Calculated properties

Mercury-site gold (Au(Hg)) in Cd2HgMg3S6 in P3m1 (1 in 4) was studied in AM05 (remark: doubtful: it includes the strain energy of another functional's geometry), where its energy of substitution equals 1.22 eV. Within SevenNet-l3i5 (machine-learned potential), Ga substituting for Ge (next to 1 S and 5 Te) in Ge6SSeTe4 in Pm (1 in 24) is found to have an energy of substitution of -0.17 eV.